Simulation summary

LaRh2Si2 (I4/mmm), (001) surface, ending in La over Si by r2SCAN → work function 2.47 eV
FeₓV₁₋ₓPd₃ (x = 0.5) (Pm-3m, #221), chemically disordered alloy by r2SCAN → volume 14.4 Å³ per atom
Hf₂N₂Se (P6₃/mmc, #194), fluorine substituting for selenium (F(Se)), in the growth that favours it most by r2SCAN with HSE06 band edges → formation energy with Fermi level at valence band top (charge +1) -0.41 eV, formation energy with Fermi level at valence band top (charge 0) 1.05 eV
Cr3SeBr7 (P3m1) by r2SCAN+U+rVV10 → exfoliation energy 14.9 meV/Å², exfoliation energy 62 meV/atom, layer step in vacuum level 0.18 eV, layer net moment 9 μB per formula unit